First-principles data

Calculations on Pb3Li8 [R-3m] (r2SCAN structure) with HSE06 yield a ballistic conductance per unit area across the (0001) plane of 0.208 ×10¹⁵ S/m², a ballistic conductance per unit area across the (10-10) plane of 0.347 ×10¹⁵ S/m², a ballistic conductance per unit area across the (11-20) plane of 0.344 ×10¹⁵ S/m² and a ballistic conductance per unit area across the (10-11) plane of 0.342 ×10¹⁵ S/m².
Calculations on Cl occupying Mo sites at the coincidence-lattice interface of tetragonal MoSi2(110) against Ti-terminated TiN(111) (most stable site, one solute atom per 0.71 nm², matched at 4:9 surface cells, rotated by 0.1°, TiN strained by 0.9% and 0.6%) with r²SCAN (remark: an idealized interface, with no sites tried inside the TiN) yield a d_min(Cl-Si) at the Cl solute of 2.29 angstrom, a d_min(Cl-Ti) at the Cl solute of 2.32 angstrom, a Cl solute charge from Bader analysis of -0.93 e, a m_Hirshfeld of the Cl solute of 0.00 μ_B and a Voronoi volume VV of solute Cl of 15.5 Å^3.
Calculations on the gas-phase dissociation Sn(iPr)(NMe2)2 → Sn(iPr)(NMe2) + NMe2 with PBE0-D3(BJ)//ωB97X-D3(BJ) (remark: not checked against measurements) yield a dissociation energy at 0 K of 1.10 eV.
Calculations on a C atom (in C7H14HfN3; bonded to 3 H and N; one of 2 alike) of the adsorbed product of the step N-Hf(C5H5)(NMe2)2* + N2H4 → N-Hf(C5H5)(NMe2)(NHNH2)* + HNMe2 (earlier: HfCp(NMe2)3 binds at N-H and loses NMe2 as HNMe2) on β-Si3N4(0001) surface with 6.0 NH2 and 6.0 NH groups per nm² (coverage 0.67 per nm²) with PBEsol ΔSCF on r2SCAN+rVV10 geometries (remark: not checked against measurements; the product may have lower forms) yield a C 1s core-level shift relative to C bonded to 3 H and one N in gas-phase CpHf(NMe2)3 of -1.15 eV.
With r2SCAN+rVV10, we obtain for Ir_6 cluster on the clean IrO2(110) surface (lowest form found, unreacted with the surface) (remark: this method missed its lab check; the thin slab distorts) a formation energy per atom relative to the bulk metal of 1.52 eV, an Eb = (E_slab + n E_atom − E_cluster/slab)/n of 6.06 eV, a splitting energy into 4-atom + 2-atom adsorbed clusters of 1.68 eV and a splitting energy into 3-atom + 3-atom adsorbed clusters of 2.89 eV.
Calculations on *Al(C2H5)F → *Al(C2H5) + *F on the Al/Co-terminated CoAl(110) facet with rev-vdW-DF2 (remark: this method missed its lab check) yield an activation energy (Ea) relative to the adsorbed reactant state of 0.62 eV.
Calculations on the first intermediate in the aqueous cleavage of the Si-O bond of Si(NHSiH3)(OSiH3)(OH)-OSiH3 (a cluster model of silicon oxynitride) by water (3 further explicit waters, in pure water, associative path; at this point: adduct) with ωB97M-V/SMD//B3LYP-D4 yield a WBI(Si–O_leaving) of 0.68, an IAO atomic charge at the Si centre of 1.82 e and an IAO-derived partial atomic charge on the O being displaced of -1.02 e.
Calculations on Mg substituting for one Mo atom in the first layer of the Mo(100) surface with r2SCAN+rVV10 on rescaled rev-vdW-DF2 geometries (remark: the same calculation in rev-vdW-DF2 missed its lab check on pure metals) yield a formation energy of substitutional Mg on the Mo site (referenced to the elemental solids) of -1.37 eV.
With r²SCAN, we obtain for tetragonal P42/nmc Hf0.5Zr0.5O2 with Ge substituting 9.38% of the cations (stress-free, one quasi-random Zr15Hf14Ge3O64 cell) (remark: the same calculation in r2SCAN+rVV10 missed its lab check; the tetragonal cell is distorted, and is tetragonal only on average; functionals disagree widely) a one third of the trace of the static dielectric tensor at fixed strain of 38.0, a lowest principal low-frequency permittivity at constant strain, electronic plus ionic of 18.0, an intermediate principal static dielectric constant at constant strain of 44.9 and a largest principal static dielectric constant at fixed strain of 51.1.
With optB88-vdW//rev-vdW-DF2, we obtain for the reaction CH3NC(CH3)(O)NCH3* → CH3NC(CH3)O* + CH3N* on Ir(111) (remark: not checked against measurements) a reaction energy for separately adsorbed reactants and products of -1.73 eV.
With r2SCAN+rVV10, we obtain for single Cr atom on unsupported 1H-phase MoS2 monolayer with one Mo atom removed (where it lands, in a periodic sheet of 80 atoms) an E_HOMO vs. vacuum level on the side with the atom of -6.12 eV and an absolute LUMO level on the vacuum scale, atom side of -4.80 eV.
With HSE06 ΔSCF on r2SCAN+rVV10 geometries, we obtain for a C atom (in C2HF3O2; bonded to 3 F and C) of reacted CF3COOH (inserted into a surface Si-Si bond) on Si(100)-(2×1), with one OH and one H on each dimer, and every OH on the same side of the row (coverage 0.85 per nm²) (remark: other products may be lower; less sure, as electrons probably drifted into a level that the hole pulls down) a C 1s BE (vs. E_vac of the adsorbate-free surface, one-point calibration to experiment) of 296.87 eV.
With r2SCAN+rVV10, we obtain for MoCl5 adsorbed on bare NiSi(010), in the setting Pnma, whose b is the shortest axis (1.13 nm² cell) (remark: the slab has a lower form) a minimum interatomic distance between Mo of the adsorbed molecule and Si of the substrate surface of 2.54 angstrom, a minimum interatomic distance between Cl of the adsorbed molecule and Si of the substrate surface of 2.21 angstrom, a minimum interatomic distance between Cl of the adsorbed molecule and Ni of the substrate surface of 2.26 angstrom, a maximum adsorption-induced Mo–Cl bond stretching in the molecule of 19 % and a sum of the Bader net atomic charges over the adsorbed molecule of -1.59 e.
With DD-r2SCAN, we obtain for substitutional La on the Hf site in monoclinic HfO2 (in its lowest form at each charge) (remark: not checked against measurements) a lowest principal elastic dipole moment at charge -1 and EF = Ev (positive sign: defect expands the lattice) of 13.6 eV, an intermediate principal component of the defect elastic dipole in charge state -1, Fermi energy at the valence-band maximum, positive for a defect that expands the host of 20.5 eV and a maximum eigenvalue of the elastic dipole tensor Pij for q = -1 and EF = E_VBM (positive = expansive) of 26.4 eV.
Calculations on the reaction [C5H9O2]* + MoO2Cl2 → Cl* + [C5H9O2]MoO2Cl at a full inhibitor layer of pivalic acid (bound by tBuCOOH + OH* → C5H9O2* + H2O; 2.8 per nm²) on amorphous SiO2 with 4.1×10¹⁴ OH/cm² (1.45 nm² cell, gas at 10 Pa) with transition-state theory on ωB97M-V//r2SCAN+rVV10 (remark: not checked against measurements; one patch of a glass that a learned potential made; the slab has a lower form; with estimated vibrations) yield a log10 of the net turnover frequency in s⁻¹ at 250 °C, neglecting competing reactions of -11.2, a log10 of the net turnover frequency in s⁻¹ at 400 °C, neglecting competing reactions of -8.8 and a log10 of the net turnover frequency in s⁻¹ at 550 °C, neglecting competing reactions of -7.3.
With rev-vdW-DF2//r2SCAN+rVV10, we obtain for the removal of one surface atom as Cu(g) on initially bare Cu(110), after adsorbing 11.2 N per nm² (0.72 nm² cell) (remark: not checked against measurements; a rebuilt layer, which a real surface needn't reach; an upper bound) a removal energy at the easiest site found, with any ligands taken from the surface of 3.79 eV.
Calculations on a vacancy on the Ge sublattice in zincblende SiGe [F-43m] (an ordered alloy, net spin 1 μB at charge -1 and 2 μB at charge -2) with DD-r2SCAN (remark: the same atoms are lower as another defect; the spin is unsure; from an extrapolated curve; such barriers missed their lab check, and real ones can be far lower) yield a classical barrier for hole capture at charge state -2 (configuration-coordinate diagram) of 0.76 eV.
With r²SCAN, we obtain for the Ru adatom on hcp Ru(0001) (in a larger cell of 150 sites, ideal cut) (remark: not checked against measurements; uses lower magnetic states in which it wasn't relaxed) a formation energy referenced to the bulk of 1.37 eV.
With LAK on r2SCAN geometries, we obtain for an O atom (bonded to 2 In and 2 Zn; 2.23 Å from the defect) at an O vacancy (charge +2; the missing O was bonded to 2 In and 2 Zn; nearest metals In at 2.0 Å, Zn at 2.5 Å, In at 2.6 Å, Zn at 3.1 Å and Zn at 3.3 Å) in low-density amorphous InGaZnO4 (5.53 g/cm³) (remark: such values missed their lab check; a learned potential made the glass; includes a lasting rearrangement of the glass) a nuclear quadrupole coupling constant C_Q of ¹⁷O of -2.30 MHz.
With ωB97X-D3(BJ), we obtain for gaseous HBr (name: hydrogen bromide) a distance between Br and H of 1.417 angstrom.
With ωB97M-V//ωB97X-D3(BJ), we obtain for the gas-phase ion-pair formation e⁻ + SiMe2I2 → SiMe2I⁺ + I⁻ + e⁻ (remark: not checked against measurements) a minimum energy thermochemically required for the reaction at 0 K of 6.89 eV.
Calculations on Ta2NiSe5 [Cmcm] (r2SCAN structure, axes a < b < c) with LAK (remark: without dispersion, so weakly bound layers or chains may lie too far apart) yield a ballistic conductance per unit area across the (001) plane of 0.0313 ×10¹⁵ S/m², a ballistic conductance per unit area across the (100) plane of 0.123 ×10¹⁵ S/m², a ballistic conductance per unit area across the (010) plane of 0.0195 ×10¹⁵ S/m², a ballistic conductance per unit area across the (110) plane of 0.119 ×10¹⁵ S/m², a ballistic conductance per unit area across the (101) plane of 0.120 ×10¹⁵ S/m² and a ballistic conductance per unit area across the (011) plane of 0.0297 ×10¹⁵ S/m².
With LDA, we obtain for orthorhombic antipolar ZrO2 (space group No. 61, Pbca) containing germanium on 6.25% of its cation sites (clamped to the polar phase's (001) plane at -3% biaxial strain, in its own lowest orientation, one quasi-random Zr30Ge2O64 cell) (remark: not checked against measurements) an energy relative to the polar orthorhombic Pca2_1 film of -57.5 meV per formula unit.
With PBE0-D3(BJ)//ωB97X-D3(BJ), we obtain for the reactant complex of the gas-phase reaction Si(CH3)2(N(CH3)2)2 + Si(OH)(NH2)3 → Si(CH3)2(N(CH3)2)(OSi(NH2)3) + HN(CH3)2 (singlet; second reactant: a molecular model of a silanol on nitride; surface modeled: silicon nitride) (remark: not checked against measurements) a relative enthalpy at 298 K (vs. separated reactants) of -37.0 kJ/mol.